Simulation summary

- MnAl (Pm3̄m), +1% isotropic strain within the (111) plane: SevenNet-l3i5 (machine-learned potential) lowest optical phonon at the zone centre (negative if imaginary) 292.9 cm⁻¹
- Pd₃FeCu₂ (P4/mmm): HSE lowest optical phonon at the zone centre (negative if imaginary) 99.83 cm⁻¹